{"compound": "tetragonal GePRu₂Sr", "space_group": "I4mm, No. 107", "method": "PBEsol", "resistivity–mean free path product in the basal plane [10⁻¹⁶ Ω m²]": 20.06, "ρλ along the c-axis [10⁻¹⁶ Ω m²]": 11.91, "νH": 0.211, "longitudinal wave velocity of the polycrystalline aggregate [km/s]": 5.049, "polycrystalline transverse sound velocity [km/s]": 3.057, "Debye temperature from elastic constants [K]": 385.4}
{"compound": "tetragonal MgRu₂W", "space_group": "P4/mmm, No. 123", "method": "HSE06", "density of electronic states g(E) within roughly 0.2 eV on either side of the Fermi level [states/eV per atom]": 0.267, "⟨vF⟩ [10⁵ m/s]": 4.714}
{"compound": "Rb2ThPbSeS3", "space_group": "Pm", "method": "HSE06", "frequency of the lowest Γ-point optical mode (negative values denote imaginary frequencies) [cm-1]": 37.32}
{"compound": "CaCl2-type platinic oxide", "system": "-4.5% strain applied along the [001] axis", "method": "PBEsol", "strain energy per atom [meV per atom]": 24.45, "uniaxial tensile stress (negative in compression) [GPa]": -15.48}
{"compound": "Nb2Cr3Mo", "space_group": "R-3m", "system": "-1% biaxial strain in the (0001) plane", "method": "HSE06", "frequency of the lowest Γ-point optical mode (negative values denote imaginary frequencies) [cm-1]": 162.6}
{"compound": "tetragonal CuTi₂Zn", "space_group": "I4/mmm, No. 139", "method": "WC", "remark": "doubtful: it includes the strain energy of another functional's geometry", "formation energy from the elements [eV atom⁻¹]": -0.1}
{"compound": "cubic HgMg₃Se₄", "space_group": "P4̄3m, No. 215", "method": "LDA (VWN)", "direction-averaged hole mass mh (harmonic mean) [m_0]": 0.330}
{"compound": "BaSrPdO2Se", "space_group": "I4/mmm", "method": "PBEsol+DMFT", "largest local d moment surviving at long times in the paramagnet [μ_B]": 0.065, "maximum equal-time d-shell moment [μ_B]": 0.876, "effective mass enhancement": 1.048}
{"compound": "tetragonal AlScZr₂", "space_group": "P4/mmm, No. 123", "method": "MS2", "remark": "doubtful: it includes the strain energy of another functional's geometry", "formation energy from the elements [eV atom⁻¹]": -0.3}
{"compound": "Au2Cd3", "space_group": "P-3m1", "method": "optB88-vdW", "frequency of the lowest Γ-point optical mode (negative values denote imaginary frequencies) [cm-1]": 62.23}
{"compound": "WMo5", "space_group": "C2/m", "method": "EAM (force field)", "cell volume per atom [Å³/atom]": 16}
{"compound": "tetragonal HfNb₂O₁₀W", "space_group": "P4mm, No. 99", "method": "mBEEF", "remark": "doubtful: it includes the strain energy of another functional's geometry", "formation energy from the elements [eV atom⁻¹]": -2.9}
{"compound": "CdBe3S2Te2", "space_group": "Pm", "method": "GLLB-SC", "direction-averaged hole mass mh (harmonic mean) [m_0]": 0.351}
{"compound": "orthorhombic InMg₂NaS₂Se₂", "space_group": "Fmm2, No. 42", "method": "HSE06", "computed E_gap [eV]": 3.2}
{"compound": "monoclinic AuBr₃FKRb", "space_group": "Pm, No. 6", "method": "PBEsol", "Debye temperature from elastic constants [K]": 134.0}
{"compound": "monoclinic Ag₂In₂S₃Se", "space_group": "C2, No. 5", "method": "r2SCAN", "cell volume per atom [Å³/atom]": 25}
{"compound": "orthorhombic La₂MgNa", "space_group": "Pmm2, No. 25", "method": "PET-OMat-S (machine-learned potential)", "G_Hill [GPa]": 10.54, "modulus of elasticity (Hill average) [GPa]": 26.87, "νH": 0.274, "longitudinal wave velocity of the polycrystalline aggregate [km/s]": 2.856, "polycrystalline transverse sound velocity [km/s]": 1.593, "Debye temperature from elastic constants [K]": 165.5}
{"compound": "rhombohedral F₆KRh", "space_group": "R3̄, No. 148", "method": "r2SCAN", "remark": "doubtful: two programs disagree under PBEsol", "cell volume per atom [Å³/atom]": 16}
{"compound": "Mn3Mo", "space_group": "Immm", "system": "-2.4% biaxial strain in the (001) plane", "method": "r2SCAN", "remark": "doubtful", "cell volume per atom [Å³/atom]": 14}
{"compound": "rhombohedral Al₇P₂Sb₅", "space_group": "R3m, No. 160", "method": "HISS+SOC", "computed smallest valence-to-conduction band gap at the same k-point [eV]": 0.989}
{"compound": "trigonal NiPdReSe₆", "space_group": "P312, No. 149", "system": "cell parameters taken from MnNiPdSe₆", "method": "PBEsol+SOC", "density of electronic states g(E) within roughly 0.2 eV on either side of the Fermi level [states/eV per atom]": 0.752}
{"compound": "monoclinic C₄CdHgN₄S₂Se₂", "space_group": "C2, No. 5", "method": "r²SCAN+D3(BJ)-ATM", "computed E_gap [eV]": 2.7}
{"compound": "rhombohedral Hg₇Se₃Te₄", "space_group": "R3m, No. 160", "method": "HISS", "cell volume per atom [Å³/atom]": 32}
{"compound": "corundum divanadium trioxide", "space_group": "R3̄c, No. 167", "system": "-1% (101̄0) biaxial strain", "method": "MGGAC", "magnetic moment per atom [μB/atom]": 0.8}